First-principles data

rVV10 gives TiPtSe4 in P2/m (on the lattice of NbPtSe4) a mean NN distance of 2.598 angstrom and a mean distance between the titanium site and the 6 closest atoms of 2.616 angstrom.
DFT (PBE) gives Bi2RuFeO6 in R3 (+2.4% biaxial strain in the (0001) plane, other dimensions held) (remark: not the ground state) a mean NN distance of 2.092 angstrom, a d_min(Fe–first shell) of 1.989 angstrom and a longest Fe bond length in the first coordination shell of 2.285 angstrom.
DFT (PBE) predicts that a freestanding sheet of Hf2Zr3S10 (+2.4% in-plane biaxial strain) has a mean NN distance of 2.581 angstrom, a thickness t measured between outermost atomic centres of 2.829 angstrom, a d_min(Zr–first shell) of 2.590 angstrom and a longest Zr bond length in the first coordination shell of 2.597 angstrom.
DFT (PBEsol) gives CaNi2Ge2 in No. 139 (keeping the CaNi2Si2 lattice) a mean NN distance of 2.443 angstrom and a mean distance between the germanium site and the 5 closest atoms of 2.326 angstrom.
DFT (PBE) predicts that NiSi in No. 198 (keeping the RuSi lattice) has a mean NN distance of 2.393 angstrom and a mean distance between the nickel site and the 13 closest atoms of 2.709 angstrom.
DFT (PBEsol) gives Ba2ZrTiO6 in No. 107 (keeping the Pb2ZrTiO6 lattice) a mean NN distance of 2.149 angstrom and a mean distance between the barium site and the 8 closest atoms of 2.858 angstrom.
DFT (PBEsol) gives B1 CsCl (+1% [111] uniaxial strain, lateral dimensions fixed) a mean NN distance of 3.462 angstrom, a d_min(Cs–first shell) of 3.462 angstrom and a longest Cs bond length in the first coordination shell of 3.462 angstrom.
PBE+D3(BJ) predicts that TiPtS2Se2 in No. 10 (keeping the SnPtS2Se2 lattice) has a mean NN distance of 2.485 angstrom and a mean distance between the titanium site and the 6 closest atoms of 2.532 angstrom.
DFT (PBEsol) predicts that CoPtNi3Al3 in No. 6 (under +2.25% shear between [001] and [010]) has a mean NN distance of 2.428 angstrom, a d_min(Pt–first shell) of 2.548 angstrom and a longest Pt bond length in the first coordination shell of 2.769 angstrom.
DFT (PBEsol) predicts that HfZr4V2N7 in No. 8 (under biaxial strain of +2% in the (001) plane, other dimensions fixed) has a mean NN distance of 2.159 angstrom, a d_min(Hf–first shell) of 2.165 angstrom and a longest Hf bond length in the first coordination shell of 2.354 angstrom.
PBE+D3(BJ) predicts that TaSnS4 in No. 10 (keeping the TaSnSe4 lattice) has a mean NN distance of 2.512 angstrom and a mean distance between the sulfur site and the 3 closest atoms of 2.587 angstrom.
r2SCAN meta-GGA predicts that NaZn2Ge2 in No. 139 (keeping the SrZn2Ge2 lattice) has a mean NN distance of 2.692 angstrom and a mean distance between the sodium site and the 16 closest atoms of 3.381 angstrom.
DFT (PBE) gives arsenopyrite FeAsS (under biaxial strain of -4.5% in the (100) plane, other dimensions fixed) (remark: doubtful) a mean NN distance of 2.174 angstrom, a d_min(S–first shell) of 2.116 angstrom and a longest S bond length in the first coordination shell of 2.324 angstrom.
r2SCAN meta-GGA predicts that Hf2P in No. 189 (under biaxial strain of +3% in the (0001) plane, other dimensions fixed) has a mean NN distance of 2.731 angstrom, a d_min(P–first shell) of 2.612 angstrom and a longest P bond length in the first coordination shell of 2.976 angstrom.
DFT (PBE) gives InGa2Bi3 in No. 156 (under biaxial strain of +2.25% in the (10-10) plane, other dimensions fixed) a mean NN distance of 2.862 angstrom, a d_min(Bi–first shell) of 2.840 angstrom and a longest Bi bond length in the first coordination shell of 3.008 angstrom.
DFT (PBE) gives YCd4SbO4 in No. 123 (keeping the YCd4AsO4 lattice) a mean NN distance of 2.303 angstrom and a mean distance between the antimony site and the 8 closest atoms of 2.900 angstrom.